First-principles data

neutral 180-degree domain wall in single-layer TiOCl2 with the NbOI2 structure, started between two chains, two walls per 4 cells / DFT (PBEsol) (remark: not checked against measurements; the wall may be at a saddle, and functionals differ widely) / wall energy (negative if stripes are preferred): 0.20 meV/Å / wall width (from the steepest gradient between rows): 3.4 Å / peak polar displacement between the walls as a share of the uniform layer's: 1